YScAu in Pnma was studied in DFT-r2SCAN, where its volumetric mass density equals 7.70 g/cm³, its decomposition energy ΔE_d (compound minus competing phases) equals -22 meV atom⁻¹, its E_coh per atom equals 4.59 eV/atom and its Fermi-level density of states equals 0.61 per eV per atom.
Within r2SCAN+rVV10, hexagonal NaBaSb in P-62m is found to have a volumetric mass density of 4.47 g/cm³, a decomposition energy ΔE_d (compound minus competing phases) of -80 meV atom⁻¹ and an E_coh per atom of 3.12 eV/atom.
orthorhombic BaLa3Ga5Si in Amm2 was studied in DFT-r2SCAN, where its volumetric mass density equals 5.80 g/cm³, its decomposition energy ΔE_d (compound minus competing phases) equals 45 meV atom⁻¹, its E_coh per atom equals 3.99 eV/atom and its Fermi-level density of states equals 0.48 per eV per atom.
NiAs-type niobium monosulfide was studied in DFT-PBE, where its volumetric mass density equals 6.63 g/cm³, its decomposition energy ΔE_d (compound minus competing phases) equals 55 meV atom⁻¹, its E_coh per atom equals 5.98 eV/atom and its Fermi-level density of states equals 0.73 per eV per atom.
hexagonal BiHg2Hf4N3 in P-6m2 was studied in DFT-r2SCAN, where its volumetric mass density equals 13.66 g/cm³, its decomposition energy ΔE_d (compound minus competing phases) equals 142 meV atom⁻¹, its E_coh per atom equals 5.36 eV/atom and its Fermi-level density of states equals 0.34 per eV per atom.
NpPo2 in P4/nmm was studied in DFT-r2SCAN, where its volumetric mass density equals 10.75 g/cm³, its decomposition energy ΔE_d (compound minus competing phases) equals -3 meV atom⁻¹, its E_coh per atom equals 3.87 eV/atom and its Fermi-level density of states equals 0.20 per eV per atom.
C15 LaRu2 in Fd-3m was studied in DFT-PBE, where its volumetric mass density equals 9.88 g/cm³, its decomposition energy ΔE_d (compound minus competing phases) equals 36 meV atom⁻¹, its E_coh per atom equals 6.00 eV/atom and its Fermi-level density of states equals 1.30 per eV per atom.
rhombohedral NaNbN2 in R-3m was studied in DFT-r2SCAN, where its volumetric mass density equals 5.02 g/cm³ and its E_coh per atom equals 5.26 eV/atom.
trigonal BaSn2N2 in P-3m1 was studied in r2SCAN+rVV10, where its volumetric mass density equals 6.59 g/cm³ and its E_coh per atom equals 3.96 eV/atom.
Within r2SCAN+rVV10, hexagonal LaPt2B in P6222 is found to have a volumetric mass density of 12.80 g/cm³, a decomposition energy ΔE_d (compound minus competing phases) of -10 meV atom⁻¹, an E_coh per atom of 6.68 eV/atom and a Fermi-level density of states of 0.27 per eV per atom.
Within DFT-r2SCAN, rock-salt YTe in Fm-3m is found to have a volumetric mass density of 6.14 g/cm³, a decomposition energy ΔE_d (compound minus competing phases) of 36 meV atom⁻¹, an E_coh per atom of 4.71 eV/atom and a Fermi-level density of states of 0.57 per eV per atom.
monoclinic Na2GeS3 in C2/m was studied in DFT-r2SCAN, where its volumetric mass density equals 3.05 g/cm³ and its E_coh per atom equals 3.33 eV/atom. When Na2GeS3 (monoclinic, P21/c) is measured, the density is 2.51 g/cm³.
Within DFT-r2SCAN, rhombohedral SnBO3 in R-3 is found to have a volumetric mass density of 4.97 g/cm³, a decomposition energy ΔE_d (compound minus competing phases) of 60 meV atom⁻¹ and an E_coh per atom of 5.66 eV/atom.
Within r2SCAN+rVV10, CsCl-type CaPd is found to have a volumetric mass density of 5.76 g/cm³, a decomposition energy ΔE_d (compound minus competing phases) of -5 meV atom⁻¹, an E_coh per atom of 3.97 eV/atom and a Fermi-level density of states of 0.32 per eV per atom.
tetragonal La3Ac2Ni6Si6 in I4/mmm was studied in r2SCAN+rVV10, where its volumetric mass density equals 6.97 g/cm³, its decomposition energy ΔE_d (compound minus competing phases) equals 41 meV atom⁻¹, its E_coh per atom equals 5.33 eV/atom and its Fermi-level density of states equals 0.76 per eV per atom.
CaAgAl2 in Cmcm was studied in DFT-r2SCAN, where its volumetric mass density equals 4.10 g/cm³, its decomposition energy ΔE_d (compound minus competing phases) equals 20 meV atom⁻¹ and its Fermi-level density of states equals 0.29 per eV per atom.